Simulation summary

Task: estimate the ωB97M(2)//PBE0-D3(BJ) result for the gas-phase reaction NbOCl3 → NbCl3 + O (remark: not checked against measurements).
Answer: enthalpy change for the reaction at 298 K 748.8 kJ/mol